DFT results

Q: What does r²SCAN give for a Zn atom (bonded to 4 O at 1.91 to 2.03 Å) in InGaZnO4 in a low-density amorphous state at 5.53 g/cm³ (defect-free, quenched sample 7) (remark: such values missed their lab check; a learned potential made the glass; the sign means little, as η is near 1)?
A: The quadrupole coupling C_Q of ⁶⁷Zn is -21.7 MHz and the field-gradient asymmetry η is 1.